Simulation summary

## In3AlGa2Se6 [Cm]
LDA results
hole effective mass (harmonic mean over directions): 0.279 m0

## AlInB10As12 [#8]
r2SCAN results
hole effective mass (harmonic mean over directions): 0.296 m0